rev-vdW-DF2 gives the band of the symmetric Si-C stretch of CH3 bonded to Si (one mode per cell) at the reacting site after the step SiMe3Cl → SiMe3* + Cl* on clean (100) face of silicon with p(2×2)-ordered buckled dimers (1.2 nm² supercell) (remark: not checked against measurements; the product may have lower forms) an IR intensity per cell from the dynamic dipole normal to the surface of 3.7 km/mol.
rev-vdW-DF2 predicts that the band of the symmetric C-H stretch of CH3 bonded to Si (one mode per cell) at the reacting site after the step SiMe3(NMe2) → SiMe3* + NMe2* on bare tungsten (110) substrate (1.1 nm² supercell) (remark: not checked against measurements; the product may have lower forms) has an IR intensity per cell from the dynamic dipole normal to the surface of 12 km/mol.
PBEsol gives the band of the O-H stretch of weakly hydrogen-bonded OH bonded to two Al (one mode per cell) at the reacting site after the step O-H* + Hf(MeCp)2Me(OMe) → O-Hf(MeCp)2(OMe)* + CH4 on hydroxylated α-Al2O3(0001), with 15.3 bridging OH per nm² (1.4 nm² cell) (remark: not checked against measurements; the product may have lower forms; rough, from few k-points) a per-cell infrared absorption intensity summed over x and y in the surface plane of 40 km/mol.
PBEsol gives the band of the antisymmetric C-H stretch of CH3 bonded to three Mo (the higher in wavenumber of 2 such; one mode per cell) at the reacting site before the step Me* + H* → CH4 (earlier: CH4 dissociates at a bond to H) on bare molybdenum (110) substrate (1.1 nm² supercell) (remark: not checked against measurements) an IR intensity per cell from the dynamic dipole normal to the surface of 0.2 km/mol.
PBEsol predicts that the band of the O-H stretch of hydrogen-bonded OH bonded to Si (mixed with the O-H stretch of weakly hydrogen-bonded OH bonded to Si; the higher in wavenumber of 2 such; one mode per cell) at the reacting site before the step O-H* + O-Si(nPr)Cl2* → (O)2Si(nPr)Cl* + HCl (earlier: Si(nPr)Cl3 binds at O-H and loses Cl as HCl) on amorphous SiO2 with 4.1 OH per nm² (1.5 nm² cell) (remark: not checked against measurements; one small patch, and a learned potential made the glass) has an IR intensity per cell from the dynamic dipole normal to the surface of 180 km/mol.
rev-vdW-DF2 gives the band of the rock of CH3 bonded to Ga (the higher in wavenumber of 2 such; 2 modes per cell) at the reacting site before the step O-GaMe2* + H2O → O-GaMe(OH)* + CH4 (earlier: GaMe3 binds at O-H and loses Me as CH4) on a-InGaZnO4 (6.9 OH/nm²) (1.2 nm² supercell) (remark: not checked against measurements; one small patch, and a learned potential made the glass) an IR intensity per cell from the dynamic dipole normal to the surface of 26 km/mol.
rev-vdW-DF2 gives the band of the C-H stretch of CH bonded to two C and Ir (2 modes per cell) at the reacting site after the step Pt(MeCp)Me3 → Pt(MeCp)Me2* + Me* on bare iridium (111) substrate (1.0 nm² supercell) (remark: not checked against measurements; other bonds also changed, which the equation doesn't show; the product may have lower forms) an IR intensity per cell from the dynamic dipole normal to the surface of 0.2 km/mol.
r2SCAN+rVV10 gives the band of the N-H stretch of hydrogen-bonded NH2 bonded to Hf and Si (one mode per cell) at the reacting site before the step N-H* + N-HfCl3* → (N)2HfCl2* + HCl (earlier: HfCl4 binds at N-H and loses Cl as HCl) on β-Si3N4(0001) (NH2: 6.0 nm⁻², NH: 6.0 nm⁻²) (1.5 nm² supercell) (remark: not checked against measurements) an IR intensity per cell from the dynamic dipole normal to the surface of 30 km/mol.
r2SCAN+rVV10 predicts that the band of the Hf-O stretch of OH bonded to two Hf (mixed with the Hf-Cl stretch of Cl bonded to Hf; the lower in wavenumber of 2 such; one mode per cell) at the reacting site after the step O-HfCl3* + H2O → O-HfCl2(OH)* + HCl (earlier: HfCl4 binds at O-H and loses Cl as HCl) on amorphous HfO2 with 6.7 OH per nm² (1.2 nm² cell) (remark: not checked against measurements; one small patch, and a learned potential made the glass; the product may have lower forms; less sure, as it couples to atoms that were held) has an IR intensity per cell from the dynamic dipole normal to the surface of 12 km/mol.
r2SCAN+rVV10 gives the band of the torsion of CH3 bonded to two Rh (one mode per cell) at the reacting site after the step AlMe3 → AlMe2* + Me* on bare rhodium (111) substrate (1.0 nm² supercell) (remark: not checked against measurements; the product may have lower forms) an IR intensity per cell from the dynamic dipole normal to the surface of 0.0 km/mol.
PBEsol gives the band of the C-H stretch of CH3 bonded to Ru and Si (the lower in wavenumber of 2 such; 2 modes per cell) at the reacting site before the step SiMe3* → SiMe2* + Me* (earlier: SiMe3(NMe2) dissociates at its bond to NMe2) on bare ruthenium (0001) substrate (1.0 nm² supercell) (remark: not checked against measurements) an IR intensity per cell from the dynamic dipole normal to the surface of 0.4 km/mol.